At the PBE+D3(BJ) level, Sb substituting for Se (site 1 of 3) in SnPt2Se6 [P-3m1] (1 in 24) shows a substitution energy of 0.19 eV.